{"formula": "SiO2 on (110) silicon", "case": "Si atom (bonded to 2 O at 1.60 to 1.61 Å, 1 Cl at 2.03 Å and 1 Si at 2.32 Å; bonded to the added Cl; 1.3 Å into the amorphous SiO2 from the interface) at a Si dangling bond (backed by two O and one Si) with added Cl (charge 0; 1.8 Å into the amorphous SiO2 from the interface) in a stack", "xc": "PBEsol ΔSCF on HSE06 geometries", "remark": "atoms' shifts narrowly missed their lab check; one small model of the interface; the frozen core made Si's shifts 12% too large in test molecules", "change in the same atom's Si 2p binding energy on introducing the defect [eV]": 0.57, "Si 2p initial-state shift referenced to the same atom without the defect [eV]": 0.61, "Si 2p ΔBE, final-state part (with defect minus without, same atom) [eV]": -0.04}